Simulation summary

[DFT (r2SCAN)] β-silicon nitride, selenium substitutional on nitrogen (SeN), in its lowest form at each charge (remark: a doubtful state; its two charges lie on unlike sites or axes; not checked against measurements): transition level above valence band (+1/-1) = 3.20 eV, pressure coefficient of the transition level's height above the valence band (+1/-1) = 5 meV/GPa, pressure coefficient of the transition level's depth below the conduction band (+1/-1) = 9 meV/GPa
[DFT (r2SCAN)] V_O near the Al2O3/Al0.25Ga0.75N(0001) interface, 3.2 Å into the amorphous Al2O3 from interface 2, the N face, (000-1), of Al0.25Ga0.75N against Al2O3, at a site bonded to 3 Al (remark: one site in one model; includes a wider rearrangement of the stack; not converged with the cell's size; a lower structure may be missing; the same calculation in HSE06 missed its lab check): transition level above valence band of Al0.25Ga0.75N (+2/+1) = 2.14 eV
[PBE0-D3(BJ)] gaseous W(NEt2)6: dipole moment = 0.00 D, HOMO energy = -5.31 eV, theoretical HOMO-LUMO gap = 4.18 eV, zero-point energy = 2210.5 kJ/mol, standard entropy at 298 K = 964 J/(mol K), harmonic wavenumber of the strongest infrared band = 1044 cm-1
[PBEsol on HSE06 geometries] 4H-silicon carbide, hydrogen–boron complex (H_i–B_C), 4H polytype, charge -1, spin 1/2, on the quasi-cubic site of C, about Cs symmetry, nucleus: Si with 3 C at 1.89 to 1.91 Å and 1 B at 1.93 Å, 2.9 Å from the atom with the most spin, mean of 2 alike (remark: this charge is never the stable one): net spin on the atom (in its Voronoi cell) = 0.040 electrons
[transition-state theory on r²SCAN-D4//PBE0-D3(BJ)] the gas-phase reaction Si(NMe2)3(NiPr2) → SiH(NMe2)3 + iPrN=CMe2 (remark: not checked against measurements): log10 of the high-pressure rate constant in s⁻¹ (200 °C) = -19.4, log10 of the high-pressure rate constant in s⁻¹ (300 °C) = -13.8, log10 of the high-pressure rate constant in s⁻¹ (400 °C) = -9.8
[optB88-vdW//rev-vdW-DF2] atomic H adsorbed on Rh(111) precovered with 2.0 CN per nm², 1.01 nm² cell (remark: the same calculation in rev-vdW-DF2 missed its lab check on clean surfaces): formation energy (against H2(g)) = -0.42 eV, change in adsorption energy from the clean surface (positive if weaker) = 0.04 eV
[a collision-limit estimate on CCSD(T)//PBE0-D3(BJ)] the gas-phase reaction Si(CH2Ph)(NMe2)3 → Si(NMe2)3 + CH2Ph (remark: not checked against measurements): log10 of an upper bound on the high-pressure rate constant in s⁻¹ (200 °C) = -16.4, log10 of an upper bound on the high-pressure rate constant in s⁻¹ (300 °C) = -9.9, log10 of an upper bound on the high-pressure rate constant in s⁻¹ (400 °C) = -5.3
[hybrid DFT (HSE06)] interstitial O in amorphous In-Ga oxide (In:Ga = 1:5), at a site where it rests at charge 0 as a peroxide ion, with O bonded to Ga at 1.97 Å, Ga at 2.01 Å, and O bonded to Ga at 1.92 Å, Ga at 2.02 Å, Fermi level at the conduction band minimum, against ½O2 (remark: a learned potential made the glass; not checked against measurements, and a related check on crystals missed; one site in one model): formation energy (charge 0) = 0.98 eV, formation energy (charge -2) = -1.57 eV
[r²SCAN+rVV10] slab model of the tetragonal Hf0.5Zr0.5O2 (001) surface (P42/nmc, free-standing, 6 cation layers), indexed on a 3.6 × 3.6 × 5.2 Å cell, Hf and Zr in alternate planes, in-plane lattice relaxed, with areas as cut, bare (remark: not checked against measurements; the film left that phase as it relaxed, and what it became depends on the search): mean cation Bader charge in cation layer 1 (counted from the surface, mean of both faces) = 2.61 e, mean cation Bader charge in cation layer 2 (counted from the surface, mean of both faces) = 2.65 e, mean cation Bader charge in cation layer 3 (counted from the surface, mean of both faces) = 2.66 e
[rev-vdW-DF2] hydroxylated α-cristobalite SiO2(101) (single silanols, 4.9 OH/nm²), band of the rock of NH2 bonded to Hf (one mode per cell) at the reacting site after the step O-HfCl3* + NH3 → O-HfCl2(NH2)* + HCl (earlier: HfCl4 binds at O-H and loses Cl as HCl), 1.6 nm² cell (remark: not checked against measurements; the product may have lower forms): infrared intensity (per cell, field normal to the surface) = 0.1 km/mol
[ωB97X-D3(BJ)] gaseous Ru(allyl)(CO)2⁺, singlet, cation of: (allyl)dicarbonylruthenium: shortest Ru-C distance (center to ligand) = 1.837 Å, longest Ru-C distance (center to ligand) = 2.221 Å, C-Ru-C angle = 89 degrees, smallest C-Ru-allyl angle = 99 degrees, largest C-Ru-allyl angle = 136 degrees
[rev-vdW-DF2 with HSE06 band edges] indium nitride (InN), interstitial hydrogen (H_i), with the pure elements as reservoirs (remark: an unsure finite-size correction; not checked against measurements): formation energy with Fermi level in mid gap = -0.41 eV, most stable charge with Fermi level in mid gap = 1 e
[r²SCAN ΔSCF] InGaZnO4 with an amorphous structure, Ga atom (neighbours O at 1.88, 1.92, 1.97 and 2.05 Å; H at 1.63 Å; nearest metal Zn at 2.97 Å; 1.63 Å from the defect) at an O vacancy holding one H (charge -1; as H on metal; the missing O was bonded to 2 Ga and 1 Zn; nearest metals In at 2.0 Å, In at 2.1 Å, In at 2.4 Å, Ga at 2.8 Å and Ga at 3.5 Å) (remark: not checked against measurements; a learned potential made the glass; it may ionize in a larger cell; metals trap two of the electrons, and in HSE06 such forms are almost never as stable as charge +1; without the cell's charged background, about 0.2 eV higher per unit of positive charge): core-level Ga 2p binding-energy shift (relative to its element's mean in the defect-free film) = -0.46 eV
[rev-vdW-DF2] Ti(N(CH3)2)(NH) surface species on the N/Ti-terminated (100) facet of TiN (remark: this method missed its lab check): formation energy (against Ti(s), CH4(g), NH3(g) and H2(g)) = 0.39 eV
[ωB97M-V/SMD//B3LYP-D4] the second transition state in the aqueous cleavage of the Si-O bond of SiF3-OSi(OH)F2 (a cluster model of SiO2) by H3PO4, 3 further explicit waters, etchant at 1 mol/L, associative path; at this point: Si-O forms: Si-O Wiberg bond order (bond to the leaving group) = 0.63, intrinsic atomic orbital charge on the central Si = 2.02 e, intrinsic atomic orbital charge on the leaving O = -1.02 e, Si-O Wiberg bond order (forming bond) = 0.06
[HISS] V_In + H near the interface of a-Al2O3 on a-In3GaZn2O8, 2.3 Å into the amorphous In3GaZn2O8 from interface 1 (remark: one site in one model; a metastable level in HSE06; the defect moves or rebonds away from this site; includes a wider rearrangement of the stack; the same calculation in HSE06 missed its lab check): transition level above valence band of amorphous In3GaZn2O8 (-1/-2) = 1.28 eV
[DFT (r2SCAN)] near-interface Si dangling bond with two Si neighbours and one O neighbour in Al:HfO2/SiO2/Si(001), 0.6 Å into the Si from interface 1, the upper (001) face of Si against SiO2 (remark: one site in one model; the same calculation in HSE06 failed its lab check): effective correlation energy U (charge 0) = 0.89 eV
[r²SCAN+rVV10] one Sn adatom on free-standing monolayer 1H-MoS2 with a 21.8° pentagon-heptagon tilt boundary containing Mo-Mo bonds, where it lands: Bader charge of Sn = 0.87 e, Hirshfeld moment of Sn = 0.00 μB, net spin moment = 0 μB, shortest Sn-Mo distance = 2.97 Å
[LAK on r²SCAN geometries] Ga2O3 with an amorphous structure, H atom (no metal; nearest O at 2.28 and 2.31 Å) with the most spin in its sphere at interstitial H (charge 0; as unbonded H; nearest metals Ga at 2.4 Å, Ga at 2.4 Å, Ga at 2.5 Å, Ga at 2.7 Å and Ga at 3.0 Å) (remark: a learned potential made the glass; this form is never the stable one in HSE06): net s spin on the atom (in its PAW sphere) = 0.347 electrons
[hybrid DFT (HSE06)] bixbyite dysprosium oxide, interstitial molybdenum (Mo_i): distance from the Mo atom to its nearest neighbour, O (charge +6) = 1.91 Å, distance from the Mo atom to its nearest neighbour, O (charge +5) = 1.88 Å, distance from the Mo atom to its nearest neighbour, O (charge +4) = 2.00 Å, distance from the Mo atom to its nearest neighbour, O (charge +3) = 2.12 Å, distance from the Mo atom to its nearest neighbour, O (charge +2) = 2.17 Å, distance from the Mo atom to its nearest neighbour, O (charge +1) = 2.24 Å
[transition-state theory with Eckart tunneling on PW6B95-D3(BJ)//ωB97X-D3(BJ)] gas-phase ligand exchange between BBr3 and SiH2Cl2 to form BBr2Cl and SiH2BrCl (remark: not checked against measurements): log10 of the rate constant in cm³ molecule⁻¹ s⁻¹ (100 °C, high-pressure limit) = -29.7, log10 of the rate constant in cm³ molecule⁻¹ s⁻¹ (200 °C, high-pressure limit) = -26.5, log10 of the rate constant in cm³ molecule⁻¹ s⁻¹ (300 °C, high-pressure limit) = -24.4, log10 of the rate constant in cm³ molecule⁻¹ s⁻¹ (400 °C, high-pressure limit) = -23.0
[PBE0-D3(BJ)] gaseous P(OH)2: dipole moment = 2.03 D, HOMO energy = -5.22 eV, theoretical HOMO-LUMO gap = 3.67 eV, zero-point energy = 72.5 kJ/mol, standard entropy at 298 K = 293 J/(mol K), harmonic wavenumber of the strongest infrared band = 851 cm-1
[r²SCAN+rVV10] layered hexagonal (held flat) GaN with In on 25% of the cation sites, stress-free, one quasi-random Ga36In12N48 cell: effective coordination number of Ga = 3.5, mean bond length of Ga = 1.948 Å, effective coordination number of In = 4.3, mean bond length of In = 2.156 Å, effective coordination number of N = 3.4, mean bond length of N = 1.984 Å
[r²SCAN+rVV10] wurtzite Al0.67Sc0.33N carrying Hf on the cation sublattice at 4.17% site occupancy and C on the anion sublattice at 4.17% site occupancy, stress-free, one quasi-random Al30Sc16Hf2C2N46 cell: static permittivity perpendicular to c (at fixed strain) = 9.85, static permittivity along c (at fixed strain) = 14.96
[r²SCAN+rVV10] CF2 adsorption complex on hydroxylated rutile SnO2(110) (4.7 terminal OH/nm², 4.7 bridging OH/nm²), coverage 0.78 per nm², intact (remark: at best metastable, as a reacted form is lower in r2SCAN+rVV10; a bond of the surface opens): shortest bond from adsorbate C to surface Sn = 2.22 Å, shortest bond from adsorbate C to surface O = 1.32 Å, shortest hydrogen bond (O-H···F, from the surface's H to the acceptor) = 2.11 Å, largest change in C-F bond length on adsorption = 0.089 Å
[CCSD(T)//PBE0-D3(BJ)] gas-phase reaction PH3 + HF → PH2F + H2 (remark: not checked against measurements; the barrier from the reactants' complex may be much higher): activation enthalpy at 298 K (one step, from separated reactants) = 273.6 kJ/mol
[LAK ΔSCF on r²SCAN geometries] amorphous In-Ga-Zn oxide (In:Ga:Zn = 1:1:4), O atom (neighbours Zn at 1.92 Å (which has 4 O), Zn at 1.95 Å (4 O), In at 2.15 Å (6 O); 2.3 Å from the defect) at an O vacancy (charge +2; the missing O was bonded to 2 In, 1 Ga and 1 Zn; nearest metals In at 1.9 Å, Zn at 2.0 Å, Ga at 2.4 Å, In at 2.6 Å and Zn at 3.2 Å) (remark: not checked against measurements; a learned potential made the glass; without the cell's charged background, about 0.2 eV higher per unit of positive charge): core-level O 1s binding-energy shift (relative to its element's mean in the defect-free film) = -0.05 eV
[B3LYP-D4/C-PCM with no outer waters] [Ru(C2H3O2)2(H2O)4]+ (solvent: water), octahedral, doublet, ligand bound by 2 carboxyl O; ligand, in any protonation state: acetate: O-H bond length of the most positive H = 0.973 Å, zero-point energy = 537.8 kJ/mol, coordination number of Ru = 6
[HSE06 ΔSCF on r²SCAN+rVV10 geometries] OH-terminated amorphous HfO2 (6.7 OH nm⁻²), Hf atom (bonded to 4 Cl, and to 2 O of the surface) of intact adsorbed HfCl4, coverage 0.84 per nm² (remark: its lab check passed, but had no case like this; one small patch, and a learned potential made the glass; its calibration, in a metal, may not carry over; less sure for a transition metal in a compound): core-level Hf 4f7/2 binding energy (from the vacuum level of the adsorbate-free surface, calibrated to one measured line) = 21.80 eV
[transition-state theory on rev-vdW-DF2//r²SCAN+rVV10] clean Ru(0001) surface, bis(diethylamino)silane adsorbed, 1.57 nm² cell (remark: this method missed its lab check on desorption): Arrhenius activation energy of molecular desorption (250 °C) = 1.26 eV, log10 of the rate constant of molecular desorption in s⁻¹ (150 °C) = 4.3, log10 of the rate constant of molecular desorption in s⁻¹ (250 °C) = 7.2, log10 of the rate constant of molecular desorption in s⁻¹ (350 °C) = 9.1, log10 of the rate constant of molecular desorption in s⁻¹ (450 °C) = 10.5
[DFT (r2SCAN)] bcc W(110) with one adsorbed W atom per cell, 114 Å² surface cell (remark: not checked against measurements): fraction of reflected electrons that keep their in-plane wavevector = 0.66, fraction of electrons reflected into another band = 0.20
[HISS] a Si dangling bond (backed by three C) near the interface of nitrided SiO2 on the polar faces of 4H-SiC, 0.7 Å into the 4H-SiC from interface 1, the Si face, (0001), of 4H-SiC against nitrided SiO2, total charge +1, reaction: Si-H + H on an anion → bare Si + H2 (remark: one path at one site in one model; the same calculation in HSE06 missed its lab check): energy of the initial state relative to the neutral dangling bond alone, H2 in the gas and a hole at the valence edge of 4H-SiC = -3.16 eV, energy of the transition state relative to the neutral dangling bond alone, H2 in the gas and a hole at the valence edge of 4H-SiC = -1.87 eV, energy of the final state relative to the neutral dangling bond alone, H2 in the gas and a hole at the valence edge of 4H-SiC = -2.00 eV